{"compound": "rhombohedral TaSeS", "space_group": "R3m, No. 160", "method": "r2SCAN+rVV10", "ΔH_f [eV/atom]": -1.07}
{"compound": "Nb4V2Re2H", "space_group": "Imm2", "system": "no spin", "method": "r²SCAN", "ΔH_f [eV/atom]": -0.17}
{"compound": "orthorhombic TaVNi", "space_group": "Cmcm, No. 63", "method": "r²SCAN", "ΔH_f [eV/atom]": -0.20}
{"compound": "orthorhombic Mg2ZnTe3O12", "space_group": "Pbcn, No. 60", "method": "HSE", "ΔH_f [eV/atom]": -1.42}
{"compound": "rhombohedral Li2PbTeO6", "space_group": "R3, No. 146", "method": "r2SCAN+rVV10", "ΔH_f [eV/atom]": -1.53}
{"compound": "monoclinic Ti7CuAl4", "space_group": "Pm, No. 6", "method": "r²SCAN", "ΔH_f [eV/atom]": -0.29}
{"compound": "cubic Sb2O3", "space_group": "Fd-3m, No. 227", "method": "r2SCAN+rVV10", "ΔH_f [eV/atom]": -1.44, "measured": "formation enthalpy -344.3 kcal/mol for Sb4O6 (senarmontite, 298 K)"}
{"compound": "tetragonal ThGeO4", "space_group": "I41/amd, No. 141", "method": "HSEsol", "ΔH_f [eV/atom]": -2.96}
{"compound": "trigonal Tm2GaSiSe4", "space_group": "P-3m1, No. 164", "method": "r²SCAN", "ΔH_f [eV/atom]": -1.46}
{"compound": "orthorhombic CsRbHf4Zr4N10", "space_group": "Pmma, No. 51", "method": "r2SCAN+rVV10", "ΔH_f [eV/atom]": -1.67}
{"compound": "hexagonal Tl3Hf4Zr2N4", "space_group": "P63/mmc, No. 194", "system": "no spin", "method": "r²SCAN", "ΔH_f [eV/atom]": -1.13}
{"compound": "tetragonal Mn3Ge", "method": "r²SCAN", "ΔH_f [eV/atom]": -0.16}
{"compound": "tetragonal SrPr2Al2O7", "space_group": "I4/mmm, No. 139", "method": "r2SCAN+rVV10", "ΔH_f [eV/atom]": -3.56}
{"compound": "Cr5O12", "space_group": "Pbcn", "method": "r2SCAN+U", "ΔH_f [eV/atom]": -1.84, "measured": "formation enthalpy -2935.1 kJ/mol (298 K)"}
{"compound": "hexagonal CsTaS2", "space_group": "P63/mmc, No. 194", "method": "r2SCAN+rVV10", "ΔH_f [eV/atom]": -1.26}
{"compound": "rhombohedral Y2Bi12RuO21(TeO3)", "space_group": "R3, No. 146", "method": "r²SCAN", "ΔH_f [eV/atom]": -1.50}